Computed values

With DFT (r2SCAN), we obtain for scheelite-type LaAsO4 an energy of formation of -2.60 eV/atom. Experiment gives LaAsO4 (P21/c) a formation enthalpy of -1556.9 kJ/mol (298 K). Calculations on Ca4HfGeO8 (space group P21/m) with DFT (r2SCAN) yield a net moment of 0.00 μB/atom. With hybrid DFT (HSE06), we obtain for Ge2W8Se13S16 (space group P-1) a calculated least direct gap of 0.89 eV. With r2SCAN+rVV10, we obtain for the (11-21) facet of BeTe (space group P63mc) (remark: may be polar) a surface energy of 0.73 J/m2.